gas-phase dissociative ionization e⁻ + Rh(acac)(C4H6) → Rh(acac) + 1,3-C4H6⁺ + 2 e⁻, acac: acetylacetonato, ligand: butadiene | PBE0-D3(BJ)//ωB97X-D3(BJ) (remark: not checked against measurements; a ground state's spin is unsure) | thermochemical threshold energy at 0 K 11.79 eV
Si0.5Ge0.5(100)-(2×1), with one F on each dimer atom, etch step F2(g) → F (on a further Ge and a further Si) + F (on the site's own Si), with the surface's Ge-Si parted (the first reaction of F2 near the Si-Ge dimer bond of (*Ge)2(*GeF)SiF), at a site where one Ge atom starts bonded to F at 1.74, Si at 2.40, Si at 2.41, Si at 2.46 Å, 1.22 nm² cell | transition-state theory on r²SCAN+rVV10 (remark: this method missed its lab check on barriers; another bond may react more easily; one random arrangement of the alloy; the saddle may be that of another motion) | log10 of the rate of crossing the barrier in s⁻¹ (from the gas at 1 Torr, per free site, 250 °C) 4.7 | log10 of the rate of crossing the barrier in s⁻¹ (from the gas at 1 Torr, per free site, 600 °C) 4.5
amorphous phase of In-Ga-Zn-O with 3:1:2 cation stoichiometry, In atom (bonded to 5 O and 1 H; to 5 O without the defect; 1.83 Å from the defect) at an O vacancy holding one H (charge -1; as H on metal; the missing O was bonded to 3 In and 1 Zn; nearest metals Zn at 1.7 Å, In at 2.1 Å, In at 2.4 Å, In at 2.5 Å and In at 3.5 Å) | r2SCAN (remark: not checked against measurements; a learned potential made the glass; it may ionize in a larger cell; metals trap two of the electrons, and in HSE06 such forms are almost never as stable as charge +1; without the cell's charged background, about 0.2 eV higher per unit of positive charge; with the core hole its sign may differ) | initial-state In 1s binding-energy shift (relative to its element's mean in the defect-free film) -0.15 eV | initial-state In 1s binding-energy shift (relative to the same atom without the defect) -0.10 eV
4H-SiC, Rh$_\text{Si}$ center, hexagonal Si site, spin moment 1 μB in charge state 0 and 2 μB in charge state -1 | DD-r²SCAN (remark: such barriers missed their lab check, and real ones can be far lower) | Marcus capture barrier (electron capture at charge 0) 0.63 eV
Ru(0001)-p(2×2)-O (θ = 1/4, hcp sites), Cl atom (in BCl2; bonded to B) of reacted BCl3 (split into BCl2 (on O and Ru) and Cl (on Ru)), coverage 0.99 × 10¹⁴ cm⁻² | RPBE ΔSCF on r²SCAN+rVV10 geometries (remark: not checked against measurements; other products may be lower) | core-level Cl 2p3/2 binding-energy shift (relative to Cl bonded to B in gaseous BCl3, after adding the adsorbate-free surface's work function) -2.11 eV
amorphous form of Ga$_{2}$O$_{3}$, O atom (bonded to 3 Ga; 3.93 Å from the defect) at an O vacancy (charge 0; the missing O was bonded to 3 Ga; nearest metals Ga at 1.4 Å, Ga at 1.6 Å, Ga at 2.1 Å, Ga at 3.0 Å and Ga at 3.4 Å) | HSE06 on r²SCAN geometries (remark: such values missed their lab check; a learned potential made the glass) | quadrupole coupling C_Q of ¹⁷O 4.39 MHz
Cu(111) (clean surface), MoO2Cl2 adsorbed on a full inhibitor layer of ethanol (bound by EtOH → C2H5O* + ½ H2; 4.7 per nm²), 1.48 nm² supercell, gas pressure 10 Pa | transition-state theory on r²SCAN+rVV10 (remark: not checked against measurements; the inhibitors move aside, over an unknown barrier; with estimated vibrations) | log10 of the equilibrium fractional coverage by the intact molecule, ignoring reactions (400 °C) 0.0
α-Al$_{2}$O$_{3}$, Au$_\text{Al}$ center, most favourable atomic arrangement for each defect charge | r2SCAN (remark: not checked against measurements) | relaxation volume (charge -2, Fermi level at the valence band top) 16.7 Å³ | relaxation volume (charge -2, Fermi level at the conduction band bottom) 0.8 Å³ | slope of the formation energy with tensile biaxial strain in the (001) plane (charge -2, Fermi level at the valence band top) -657 meV/% | slope of the formation energy with tensile strain under uniaxial stress along [100] (charge -2, Fermi level at the valence band top) -232 meV/%
beta-Si3N4 (P63/m), interstitial Fe, charge +2, spin 2, about Ci symmetry, nucleus: Si with 4 N at 1.70 to 1.77 Å, 2.83 Å from the atom with the most spin, mean of 2 alike, the higher in isotropic coupling's size of 2 such | HSE06 (remark: the isotropic part lacks core polarization) | principal ²⁹Si hyperfine value (smallest in size) 0.38 MHz | principal ²⁹Si hyperfine value (middle in size) 0.41 MHz | principal ²⁹Si hyperfine value (largest in size) -1.49 MHz
gaseous Ta(SH), name: (sulfanyl)tantalum | ωB97X-D3(BJ) (remark: a ground state's spin is unsure) | Ta-S distance 2.299 Å
monoclinic HfO$_{2}$ (P2$_{1}$/c, no. 14), v$_\text{O}$ center, O site with 4 Hf ligands, mean bond length 2.20 Å, net spin moment 1 μB when the charge is -1 and 2 μB when it is -2 | DD-r²SCAN + one-dimensional multiphonon theory with HSE06 coupling (remark: the spin is unsure; from an extrapolated curve; such values missed their lab check badly, and real capture can be far faster) | direct multiphonon capture cross-section at 300 K (electron capture at charge -1) 4.8e-16 cm²
gas-phase ion-pair formation e⁻ + c-C4H2F4 → C4H2F3⁺ (SMILES F[C]1C=CC1(F)F) + F⁻ + e⁻, parent molecule: 3,3,4,4-tetrafluorocyclobutene | CCSD(T)//ωB97X-D3(BJ) (remark: not checked against measurements) | thermochemical threshold energy at 0 K 9.50 eV